Computed values

| Compound | Symmetry | Case | Theory | Computed smallest direct gap [eV] |
|---|---|---|---|---|
| SnO | - | ultrathin sheet | HSE06@PBE | 3.557 |
| Al7As4Sb3 | R3m | -4.5% biaxial strain in the (0001) plane | rev-vdW-DF2 | 0.518 |
| LaYO3 | P3m1 | -3.6% biaxial strain in the (0001) plane | PBEsol | 4.308 |
| Zn4S3Te | Cm | - | GLLB-SC | 1.721 |